compound, symmetry, case, functional, DOS within ~0.4 eV of E_F [states/eV per atom]
YScAu2Cd2, P4/mmm, 1 + 1 superlattice, PBEsol, 0.452
BaLaLuO2, P4/mmm, superlattice with 1/1 periodicity, PBEsol, 0.768